First-principles data

(101) surface of α-cristobalite SiO₂ with 4.9 Q³ silanols per nm², reaction Ta-O-H* + SiH(NMe2)3 → Ta-O-SiH(NMe2)2* + HNMe2 (next cycle's ligand exchange; following O-H* + TaCl5 → O-TaCl4* + HCl and then O-TaCl4* + H2O → O-TaCl3(OH)* + HCl and then O-TaCl3(OH)* + H2O → O-TaCl2(OH)2* + HCl and then O-TaCl2(OH)2* + H2O → O-TaCl(OH)3* + HCl and then O-TaCl(OH)3* + H2O → O-Ta(OH)4* + HCl; the grafted Ta is bonded to one O and one OH of the surface), 1.63 nm² surface cell; RPBE//r²SCAN+rVV10 (remark: r2SCAN+rVV10 missed its lab check on barriers; a barrierless path may exist; a higher saddle may lie on the way; the saddle covers only a later part of the step; the saddle covers only part of the step); reverse activation energy relative to the adsorbed products 0.81 eV